Computed values

DFT (r2SCAN) run on La3CuGa3Ge2 (space group P-62m) finished: reflectance (450 nm) = 55 %, reflectance (550 nm) = 62 %, reflectance (633 nm) = 59 %, reflectance (650 nm) = 57 %
DFT (r2SCAN) run on Zr2Zn2GaAl (space group P-6m2) finished: reflectance (450 nm) = 43 %, reflectance (550 nm) = 47 %, reflectance (633 nm) = 51 %, reflectance (650 nm) = 51 %
DFT (r2SCAN) run on Pd7SnAs2 (space group I4/mmm) finished: reflectance (450 nm) = 47 %, reflectance (550 nm) = 57 %, reflectance (633 nm) = 61 %, reflectance (650 nm) = 62 %
DFT (r2SCAN) run on Ca3Al5 (space group Cmcm) finished: reflectance (450 nm) = 60 %, reflectance (550 nm) = 59 %, reflectance (633 nm) = 58 %, reflectance (650 nm) = 57 %